Calculations on an unsupported 1.37-nm-thick nanosheet with (112) faces, made of Al3Ti intermetallic in I4/mmm (Al3Ti-type (D0₂₂), 6 atomic layers, at 300 K, current direction [1-10]) with PBEsol on rescaled r2SCAN geometries (remark: not checked against measurements; functionals differ widely on its moments) yield a ballistic conductance per width of 6.53 G₀/nm, a ballistic conductance per cross-sectional area of 0.369 ×10¹⁵ S/m², a ratio to the bulk's ballistic conductance per area of 0.754 and a ratio to the bulk's conductivity (at the same constant relaxation time) of 0.355.